Simulation summary

Within r²SCAN+rVV10//rev-vdW-DF2, AlCl adsorbed on Al/Cu-terminated θ-CuAl2(101) (remark: the same calculation in rev-vdW-DF2 missed its lab check on binding energies) is found to have a harmonic Gibbs free energy of adsorption at 10 Pa and 200 °C of -1.24 eV, a harmonic Gibbs free energy of adsorption at 10 Pa and 300 °C of -1.01 eV and a harmonic Gibbs free energy of adsorption at 10 Pa and 400 °C of -0.78 eV.
ZrBr3 adsorbate on D0₂₃-type ZrAl3(110), Al termination was studied in RPBE//rev-vdW-DF2 (remark: the same calculation in rev-vdW-DF2 missed its lab check on binding energies), where its harmonic Gibbs free energy of adsorption at 10 Pa and 200 °C equals -0.51 eV, its harmonic Gibbs free energy of adsorption at 10 Pa and 300 °C equals -0.23 eV and its harmonic Gibbs free energy of adsorption at 10 Pa and 400 °C equals 0.05 eV.